Within LDA, the (101) surface of CaIr2Zn4 (space group I4/mmm) (8.2 Å film) (remark: doubtful: it includes the strain energy of another functional's geometry) is found to have a surface energy γ of 2.20 J/m^2. A (110)-oriented surface of HfO6V2 (space group C2/m) (6.5 Å thick film) was studied in HISS (remark: doubtful: it includes the strain energy of another functional's geometry), where its surface energy γ equals 0.72 J/m^2. Within TM, a (010)-oriented surface of AlBaCu2 (space group Pmmn) (6.9 Å thick film) (remark: doubtful: it includes the strain energy of another functional's geometry) is found to have a surface energy γ of 1.13 J/m^2. Within r2SCAN+SOC, a (11-20)-oriented surface of GeNTi2 (space group R-3m) (7.5 Å thick film) is found to have a surface energy γ of 1.83 J/m^2. Within HSE06, a (110)-oriented surface of Al4Ir2NiRu (space group P4mm) (10.5 Å thick film) (remark: doubtful: it includes the strain energy of another functional's geometry) is found to have a surface energy γ of 2.30 J/m^2. Within PBEsol+U, a (001)-oriented surface of Ca3N3V (space group Cmcm) (12.5 Å thick film) (remark: doubtful: it includes the strain energy of another functional's geometry) is found to have a surface energy γ of 0.94 J/m^2. Within r2SCAN+SOC, a (100)-oriented surface of AgAuPdY (space group I-4m2) (6.2 Å thick film) (remark: doubtful: it includes the strain energy of another functional's geometry) is found to have a surface energy γ of 1.21 J/m^2. Within LDA, the (110) surface of Ca5Ag (space group P4/mmm) (8.0 Å film) (remark: doubtful: it includes the strain energy of another functional's geometry) is found to have a surface energy γ of 0.73 J/m^2.